Simulation summary

r2SCAN run on MgZnGaAl3O8 (R3m) (remark: doubtful: it includes the strain energy of another functional's geometry) finished: energy of mixing from Zn2GaAl3O8 and Mg2GaAl3O8 in the R-3m structure = -1.457 meV/atom